Calculated properties

At the r2SCAN level, trigonal RuCuAl (P3m1, #156) (at 9 GPa) shows a calculated band gap of 0.00 eV. At the PW91 level, BiAgO2 (P63/mmc) shows a calculated band gap of 0.77 eV. At the PBE level, tetragonal CdSiP2 (cadmium silicon phosphide) (I-42d, #122) (on the lattice of CdSiAs2) shows a calculated band gap of 0.82 eV. As measured, unstrained CdSiP2 (chalcopyrite, I-42d) has a band gap of 2.2 eV (298 K). According to HSE06@PBE, cubic CsRb3H4 (Pm-3m, #221) (-0.75% uniaxial strain along [110]) has a calculated band gap of 3.36 eV. At the LDA level, monoclinic Pd2Pt6GeSi7 (Pm, #6) shows a calculated band gap of 0.00 eV. At the vdW-DF-C09 level, tetragonal Zr3TiO8 (I-42m, #121) (+2% biaxial strain in the (110) plane) shows a calculated band gap of 3.39 eV. At the r2SCAN level, monoclinic K4AgAuP2 (C2/m, #12) (C2/m order with 100% unlike pairs) shows a calculated band gap of 1.29 eV. According to LDA, monoclinic TiVO4 (Pc, #7) (+3.38% shear strain between [001] and [010]) has a calculated band gap of 0.00 eV.